Computed values

At the HSE06 level, the magnesium lanthanum antimonide Mg₈LaSb₆ (R-3, rhombohedral) shows a DOS near E_F (about ±0.4 eV) of 0.196 states/eV per atom.
According to r²SCAN, the Ti_Sb defect in a sheet of Cu₂Sb₂S₅ (sublattice concentration 1/8) (remark: doubtful: the cells may differ in a second way, such as a distortion that only some of them made, so their differences needn't come from the stated change) has a DOS near E_F (about ±0.4 eV) of 0.495 states/eV per atom.
According to r²SCAN+SOC, the Na_Ta defect in intermetallic Ta₂Co (I4/mcm, tetragonal) (sublattice concentration 1/16) has a DOS near E_F (about ±0.4 eV) of 0.898 states/eV per atom.
According to r²SCAN+SOC, intermetallic CaMgCu (P2₁/c, monoclinic) has a DOS near E_F (about ±0.4 eV) of 0.533 states/eV per atom.
At the r²SCAN level, a neutral Co-on-Ni antisite (site 1 of 4) in IrCoNi4Al6 (I4mm) (24-atom cell) shows a DOS near E_F (about ±0.4 eV) of 0.392 states/eV per atom, a spin polarisation of the electronic states near the Fermi level of -4.06 %, a total magnetization of the cell of 3.37 μB and a highest spin moment of any atom of 0.956 μB.
According to HSE06, the platinum tin telluride PtSnTe (Pca2₁, orthorhombic) has a DOS near E_F (about ±0.4 eV) of 0.074 states/eV per atom.
At the HSE06 level, the Al_Zn defect in intermetallic SrAu₂ZnSn (I-4m2, tetragonal) (sublattice concentration 1/5) shows a DOS near E_F (about ±0.4 eV) of 0.384 states/eV per atom.
According to LDA, the magnesium lanthanum nickel germanide MgLa₂Ni₄Ge₃ (P-4m2, tetragonal) has a DOS near E_F (about ±0.4 eV) of 0.732 states/eV per atom.
According to r²SCAN, the Se_O defect in vanadium(IV) oxide(R) (6.25% Se doping) has a DOS near E_F (about ±0.4 eV) of 0.199 states/eV per atom, a spin polarisation of the electronic states near the Fermi level of 83.73 %, a total magnetization of the cell of 8 μB and a highest spin moment of any atom of 1.139 μB.
At the HSE06 level, the Sb_Mg defect in magnesium lanthanum molybdenum oxide MgLa₂MoO₆ (C2/m, monoclinic) (sublattice concentration 1/4) shows a DOS near E_F (about ±0.4 eV) of 0.011 states/eV per atom, a total magnetization of the cell of 9 μB and a highest spin moment of any atom of 1.771 μB.
At the PBEsol level, Cl substituting for O (next to 4 Ga) in CuGa5O8 (F-43m) (1 in 16) shows a DOS near E_F (about ±0.4 eV) of 0.116 states/eV per atom, a total magnetization of the cell of 0.000 μB and a highest spin moment of any atom of 0.000 μB.
According to PBEsol, the V_Hf× defect (site 1 of 2) in hafnium gold zinc carbide Hf₄AuZnC₂ (P-6m2, hexagonal) (32 atoms per supercell) has a DOS near E_F (about ±0.4 eV) of 0.601 states/eV per atom.
According to vdW-DF2, the Ga_Al× defect (next to 2 Al and 10 Ga) in intermetallic Ga₇Al₃ (P-1, triclinic) (30 atoms per supercell) (remark: doubtful) has a DOS near E_F (about ±0.4 eV) of 0.344 states/eV per atom.
According to r²SCAN+SOC, W5MoN6 (P3m1) has a DOS near E_F (about ±0.4 eV) of 0.634 states/eV per atom.
According to r²SCAN, the Br_Se defect (site 2 of 2) in niobium(IV) selenide (P6₃/mmc, hexagonal) (sublattice concentration 1/32) (remark: doubtful: the cells may differ in a second way, such as a distortion that only some of them made, so their differences needn't come from the stated change) has a DOS near E_F (about ±0.4 eV) of 0.534 states/eV per atom.
According to optB88-vdW, the La_Al× defect in intermetallic LaPt₃Al₂ (Cmcm, orthorhombic) (24 atoms per supercell) has a DOS near E_F (about ±0.4 eV) of 0.455 states/eV per atom.